CH6BF4N3 (space group R3m, No. 160) / PBEsol+D3(BJ) (remark: doubtful) / reciprocal of the direction-averaged inverse hole effective mass: 3.951 m₀
SnPtU (space group P-62m, No. 189) / AM05+SOC / calculated band gap Eg: 0.00 eV
PtSn3S7Te (space group R3m, No. 160) / r²SCAN (remark: doubtful) / CBM effective mass: 0.58 m₀
La2SeH4 (space group R-3m, No. 166) / r²SCAN / calculated Eg^dir: 2.518 eV